DFT results

Compound	Symmetry	System	Functional	Result
C₅Hf₃Zr₂	R3̄m	-	revPBE	density of states within about 0.2 eV of the Fermi level 0.143 states/eV per atom
AgSn₂	P6/mmm	-	RPBE+D3	density of states within about 0.2 eV of the Fermi level 0.425 states/eV per atom
C₃Si₂Ti₅	C2/m	at 3 GPa	LDA	density of states within about 0.2 eV of the Fermi level 0.287 states/eV per atom
AlB2-type B₂Y	-	ε_biax = +2% in the (0001) plane	PBEsol	density of states within about 0.2 eV of the Fermi level 0.319 states/eV per atom; mean Fermi velocity 6.027 10⁵ m/s
NbTe₂	-	two-dimensional (2D) nanosheet	PBE	density of states within about 0.2 eV of the Fermi level 1.057 states/eV per atom
Ge₄Si₃Sn	Cm	ε_biax = +1.5% in the (100) plane	GFN1-xTB (tight binding)	density of states within about 0.2 eV of the Fermi level 0.065 states/eV per atom
KGdIr2Se6	P4/mmm	-	PBE	density of states within about 0.2 eV of the Fermi level 0.814 states/eV per atom; spin polarisation near the Fermi level -2.42 %
ZrSi2-type Ge₂Ti	-	-	optB88-vdW	density of states within about 0.2 eV of the Fermi level 0.349 states/eV per atom; energy relative to the Fddd structure -1.64 meV/atom
C₃GeSnTi₃	Pmmm	-	rSCAN	density of states within about 0.2 eV of the Fermi level 0.230 states/eV per atom
Si₄TaTi₂Zr	Cmmm	-	PBEsol	density of states within about 0.2 eV of the Fermi level 0.576 states/eV per atom
CdCu₂O₄Sn	P3̄m1	-	r²SCAN	density of states within about 0.2 eV of the Fermi level 0.329 states/eV per atom; spin polarisation near the Fermi level -67.98 %; largest spin moment on one atom 0.198 μB
AuCuSnBi	P3m1	-	PBE	density of states within about 0.2 eV of the Fermi level 0.452 states/eV per atom
fcc Sb	Fm-3m	-	PBEsol	density of states within about 0.2 eV of the Fermi level 0.693 states/eV per atom; mean Fermi velocity 13.98 10⁵ m/s
FeCo3	Cmmm	+2.25% uniaxial strain along [001]	PBE	density of states within about 0.2 eV of the Fermi level 1.024 states/eV per atom; mean Fermi velocity 3.050 10⁵ m/s; spin polarisation near the Fermi level -69.12 %; largest spin moment on one atom 2.523 μB
PtTe₂	P3̄m1	-	LDA	density of states within about 0.2 eV of the Fermi level 0.421 states/eV per atom; mean Fermi velocity 5.947 10⁵ m/s
CFeV	P3m1	+0.8% uniaxial deformation along [0001]	revPBE	density of states within about 0.2 eV of the Fermi level 0.917 states/eV per atom; mean Fermi velocity 2.242 10⁵ m/s; spin polarisation near the Fermi level 20.99 %; largest spin moment on one atom 1.348 μB; energy relative to the unstrained cell 0.502 meV/atom; uniaxial stress, positive in tension 2.175 GPa